Calculated properties

Task: estimate the r²SCAN result for Hf2Pt9Sb (P4/mmm, #123).
Answer: interband imaginary permittivity ε″ at 3 eV 26 and interband imaginary permittivity ε″ at 5 eV 9.9

Task: estimate the r2SCAN shifted to the HSE06 gap result for YAgO2 (P6_3/mmc, #194).
Answer: direct absorption edge (α = 1 μm⁻¹) 4.70 eV, calculated excess of the optical onset over the energy gap 0.85 eV, direct absorption edge (α = 10 μm⁻¹) 4.76 eV, absorption coefficient at 589 nm from direct transitions 0.00 per μm and ideal solar cell efficiency η (thickness L = 0.5 μm, direct absorption) 0.0 %

Q: What does r²SCAN give for CeZnSbN (P4/nmm, #129)?
A: The average net Bader charge per Ce atom is 1.94 e, the average net Bader charge per Zn atom is 0.32 e, the average net Bader charge per Sb atom is -0.80 e and the average net Bader charge per N atom is -1.46 e.

Q: What does r2SCAN+rVV10 give for KIn2PuBr6 (R3, #146)?
A: The magnetization M is 0.5 μB per atom.

Q: What does r²SCAN give for V7P4 (C2/m, #12)?
A: The magnetization M is 0.0 μB per atom.

Task: estimate the r²SCAN result for Hf4RhGa (I422, #97).
Answer: average atomic basin volume of hafnium from Bader analysis 18.3 Å^3, average atomic basin volume of rhodium from Bader analysis 22.6 Å^3 and average atomic basin volume of gallium from Bader analysis 19.8 Å^3

Q: What does GW (G0W0@r2SCAN) give for Ba2ZnN2 (I4/mmm)?
A: The calculated smallest direct band-gap energy Eg,dir is 1.52 eV, the quasiparticle weight at the valence band maximum is 0.71, the quasi-particle pole strength at the conduction band bottom is 0.78, the calculated band gap with SOC is 1.36 eV and the calculated direct band gap with SOC is 1.51 eV.

Q: What does r2SCAN+U give for Cr2O3F (Imma)?
A: The unscreened Drude plasma energy is 1.69 eV, the minimum unscreened plasma energy over polarizations is 1.42 eV, the lowest bulk plasmon energy is 6.75 eV, the absorptance averaged over the solar spectrum in the opaque limit is 80 %, the luminous transmittance T_lum for a 10 nm thin film is 85 % and the width of the hyperbolic frequency range is 0.00 eV.

Q: What does r²SCAN give for Co5ZnGa4 (P4/mmm)?
A: The Drude plasma energy ħΩ_p is 3.28 eV, the √⟨v_F²⟩ is 4.12 ×10⁵ m/s, the product of resistivity and mean free path is 20.0 ×10⁻¹⁶ Ω m², the minimum plasma frequency is 2.84 eV, the plasma frequency along the direction where it is highest is 3.48 eV and the best-axis ρλ is 17.7 ×10⁻¹⁶ Ω m².

Task: estimate the r2SCAN+rVV10 result for CdUO2(TeO3)2 (C2/m).
Answer: heat of formation -1.9 eV per atom

Task: estimate the r²SCAN result for NiInSb (F-43m).
Answer: interband imaginary permittivity ε″ at 3 eV 14 and interband imaginary permittivity ε″ at 5 eV 6.6

Task: estimate the r²SCAN result for Ta4CoRh (P4/mcc, #124).
Answer: orbital-resolved DOS at EF for Ta 5d (eV⁻¹ per Ta atom) 0.70, orbital-resolved DOS at EF for Co 3d (eV⁻¹ per Co atom) 0.42 and orbital-resolved DOS at EF for Rh 4d (eV⁻¹ per Rh atom) 0.23

Task: estimate the r²SCAN result for BaScSn (P4/nmm, #129).
Answer: stiffness matrix element C11 70.7 GPa, stiffness matrix element C12 16.9 GPa, stiffness matrix element C13 18.9 GPa, stiffness matrix element C33 46.0 GPa, stiffness matrix element C44 14.7 GPa and stiffness matrix element C66 33.0 GPa

Q: What does r²SCAN give for Mg3Cu2Zn9 (Immm, #71)?
A: The L* value is 88, the CIELAB a* is 3, the CIELAB b* is -3 and the CIELAB chroma C* is 4.

Task: estimate the r2SCAN+rVV10 result for MgTi8S16 (P-3m1, #164).
Answer: volume per atom 19 Å3/atom

Task: estimate the r²SCAN result for CuSnAsSe3 (P21/m).
Answer: effective mass of electrons along the crystallographic b axis 0.15 m₀, me* at 5° from a 0.37 m₀ and electron m* at 5° relative to the a–b plane normal 1.6 m₀